First-principles data

With r²SCAN+rVV10, we obtain for Rb2Nb2P2S11 (space group P21/m) an elastic constant (C44) of 2.3 GPa, an elastic constant (C55) of 5.7 GPa, an elastic constant (C66) of 4.5 GPa, an elastic constant (C15) of -2.0 GPa, an elastic constant (C25) of 1.0 GPa and an elastic constant (C35) of 2.0 GPa.

With r²SCAN, we obtain for MnCu5Zn6 (space group Immm) an elastic constant (C11) of 161 GPa, an elastic constant (C12) of 117 GPa, an elastic constant (C13) of 92.4 GPa, an elastic constant (C22) of 135 GPa, an elastic constant (C23) of 121 GPa and an elastic constant (C33) of 161 GPa.